1. bare Pt(111), one impact of a neutral 14.3 eV Xe atom, incident at 45° from the normal, on a line that passes 0.44 Å from Pt at the top and 1.89 Å from Pt at the top, slab at 0 K: PBEsol molecular dynamics (remark: not checked against measurements; one trajectory, not a mean) kinetic energy of the reflected Xe 4.98 eV, share of its energy that the reflected Xe keeps 34.8 %